Computed values

Q: What does transition-state theory on optB88-vdW//r2SCAN+rVV10 (no better than guessing on published processes) give for the initial uptake of tetrakis(dimethylamido)molybdenum after the inhibitor (dimethylamino)trimethylsilane (100 Pa; a layer with a one-molecule gap in each cell wherever it stays) on clean (110) surface of molybdenum in comparison with amorphous SiO2 bearing 4.1 OH per square nanometer (gas-phase precursor at a pressure of 10 Pa) (remark: r2SCAN+rVV10 missed its lab check on sticking probabilities; first steps on ideal surfaces, not a film's selectivity; one patch of a glass that a learned potential made; the slab has a lower form; this approach missed its lab check on selectivity; uptake on Mo(110) may be too high; uptake on SiO2 is rough)?
A: The log10 of the uptake rate ratio of Mo(110) to SiO2 at 150 °C is 10.3 and the log10 of the uptake rate ratio of Mo(110) to SiO2 at 250 °C is 10.0.